Calculated properties

amorphous GeSe, reaction Ge-Ge + H2O → Ge-OH + H-Ge of one molecule with one Ge-Ge bond, at one 2.47 Å bond picked as typical, with the attacked Ge bonded to 2 Se and 2 Ge, and the leaving Ge to 2 Se and 2 Ge at angles of 91°, 102° and 151° to the bond | r2SCAN+rVV10 (remark: a learned potential made the glass) | zero-point contribution to the precursor-state energy (referenced to the gas-phase molecule and pristine glass) 0.07 eV | change in zero-point energy from the isolated gas molecule and empty glass to the transition state -0.06 eV | zero-point contribution to the energy of reaction (referenced to the isolated molecule and pristine glass) -0.01 eV
amorphous Al2SiO5, one Kr atom, at one cell's bottleneck, in a ring of 4 Al, 2 Si and 6 O atoms, centred 1.37 Å from the nearest atom of the undisturbed glass, closest contact Kr to Al 2.60 Å | r2SCAN+rVV10 (remark: not checked against measurements; a learned potential made the glass; bonds of the glass change) | energy barrier for permeation from the gas phase to the highest saddle point on the most favourable path through the glass 4.61 eV | bottleneck energy of the easiest diffusion path through the glass, relative to the most stable site 4.25 eV | zero-point energy correction to the permeation barrier 0.02 eV
2H-WSe2 (P63/mmc) with Cl on 1% of the Se sites (3.2×10²⁰ cm⁻³), bulk layered crystal, periodic array of neutral dopants, at the undoped r2SCAN+rVV10 lattice, no spin-orbit coupling | LAK on r2SCAN+rVV10 geometries (remark: not checked against measurements) | ratio of free-electron concentration to dopant concentration 1
amorphous InGaZnO4 with a surface OH density of 6.9 nm⁻², band of the symmetric Sn-C stretch of CH3 bonded to Sn (one mode per cell) at the reacting site before the step O-SnMe3* + H2O → O-SnMe2(OH)* + CH4 (earlier: SnMe4 binds at O-H and loses Me as CH4), 1.2 nm² surface cell | rev-vdW-DF2 (remark: one small patch, and a learned potential made the glass) | mean internuclear distance r of the bonds taking part in the stretch 2.156 angstrom
Si vacancy with added 2 H near the interface of nitrided SiO2 on 4H-SiC(11-20), distance 2.2 Å from interface 1 into 4H-SiC | HSE06 (remark: one site in one model; this method missed its lab check) | Fermi contact term of the C-13 hyperfine interaction on the highest-spin-density atom, charge state +1 95.1 MHz
free-standing (001) slab of monoclinic (P21/c) Hf0.5Zr0.5O2 with 2 cation layers, Hf planes alternating with Zr planes, H2O coverage: 2 per 27 Å² cell on each face | LDA on r2SCAN+rVV10 geometries (remark: not checked against measurements; sensitive to the arrangement of H) | size of the vacuum-level shift from one face to the other 0.11 eV
adsorbed Al(C2H5)3 on dmap-precovered (2.4 nm⁻²) Al/Ni-terminated NiAl(110), 1.64 nm² cell, dmap: 1-dimethylamino-2-propoxide | rev-vdW-DF2 (remark: it may split as it lands; the layer has a lower arrangement that the search missed) | Bader charge on the adsorbate (net) -0.02 e | adsorption-induced work function shift Δφ 0.03 eV | ω_max of the adsorbate (harmonic) 2984 cm^-1
Cl loss from WO2Cl2* to give WO2Cl* and Cl* on the Si-terminated (112) facet of tetragonal-phase WSi2 already carrying 18.5 W adatoms per nm², supercell area of 1.24 nm² | optB88-vdW//rev-vdW-DF2 (remark: the same calculation in rev-vdW-DF2 missed its lab check on clean surfaces' barriers; the surface itself rearranges; the layer is metastable) | transition-state energy referenced to the vapour-phase reactant -7.47 eV
Ar at the Σ13 (510)[001] STGB in bcc Mo, site of lowest segregation energy, one solute atom per 0.76 nm² | r2SCAN | smallest Ar-Mo spacing around the Ar solute 2.41 angstrom | QTAIM charge of the Ar solute -0.27 e | volume of the Voronoi polyhedron around the Ar solute 18.7 Å³
fluorinated monoclinic HfO2(-111) surface with 18.3 F atoms per nm², one impact of a neutral 25 eV Cl atom, at normal incidence onto a 0 K slab, aimed 0.1 Å from the highest Hf, flight line 0.54 Å from F (1.8 Å above the top) and 0.10 Å from Hf (at the top), depth below the top host atom, heights above it negative | r2SCAN molecular dynamics (remark: one trajectory, not a mean) | nearest-neighbor distance of the projectile at t = 0.8 fs 3.21 angstrom | nearest-neighbor distance of the projectile at t = 6.2 fs 2.59 angstrom | nearest-neighbor distance of the projectile at t = 11.6 fs 1.97 angstrom | nearest-neighbor distance of the projectile at t = 17.3 fs 1.45 angstrom | nearest-neighbor distance of the projectile at t = 21.1 fs 1.32 angstrom | nearest-neighbor distance of the projectile at t = 25.4 fs 1.51 angstrom
bare (111) surface of cubic bixbyite In2O3, C atom (bonded to 3 H and N; one of 2 alike) of intact adsorbed SiMe3(NMe2), surface coverage 0.56 nm⁻² | r2SCAN on r2SCAN+rVV10 geometries | Bader effective charge of carbon in the ground state 0.25 e | Bader atomic charge q(C) in the core-hole final state, hole charge counted -0.79 e | number of electrons gained by the adsorbate on core-hole formation from Bader analysis, which overestimates the charge transfer 0.14 | full span of initial-state C 1s XPS shifts within the set of like atoms (highest − lowest) 0.06 eV
single H_Ir defect on a site 0.7 Å under the stepped (211) surface of Ir, H at the vacancy edge, cost of creating the vacancy included | rev-vdW-DF2 (remark: this method missed its lab check on pure metals; metastable, as the impurity lies lower away from the site) | E_subst(H_Ir) relative to ½ H2(g) and Ir(s) 0.90 eV | energy of the impurity at this site relative to the same kind of site 4.6 Å deep (negative means more stable here) -1.14 eV